a mean-field microkinetic model on optB88-vdW//rev-vdW-DF2 (worse than guessing on published processes) predicts that thermal ALD of Ni on Ni(111) from Ni(N,N′-dimethylacetamidinate)2, then Zn(C2H5)2 (doses: 10 Pa for 2 s then 100 Pa for 10 s, with 5 s purges, Me-amd: N,N'-dimethylacetamidinate) (remark: this model missed its lab check; the model has no sink for the precursor's carbon, so any that stays limits growth; no growth of Ni, with solid C favoured; that may be false, as this functional puts deposition too far uphill; the outcome rests on a by-product's vapour pressure, which is very unsure) has a net Ni GPC at 100 °C of 0.00 atoms/nm². a mean-field microkinetic model on r²SCAN+rVV10//rev-vdW-DF2 (worse than guessing on published processes) gives thermal atomic layer deposition of NiSi on Ni/Si-terminated NiSi(111) using Ni(Me-amd)2 followed by SiH2I2 (doses: 10 Pa for 2 s then 100 Pa for 10 s, with 5 s purges, Me-amd: N,N'-dimethylacetamidinate) (remark: this model missed its lab check; growth from the precursor alone may be false; the precursor already loosens a ligand as it lands; the model has no sink for the precursor's carbon, so any that stays limits growth; no growth of NiSi, with solid Si3N4 favoured; that may be false, as this functional puts deposition too far uphill; not yet steady) a net Ni GPC at 100 °C of 0.028 atoms/nm² and a net Si GPC at 100 °C of 0.014 atoms/nm².